Computed values

- ordered YIn0.5Ga0.5O3 (P-6m2), at 3 GPa: DFT-PBE ΔV/V_0 -1.908 %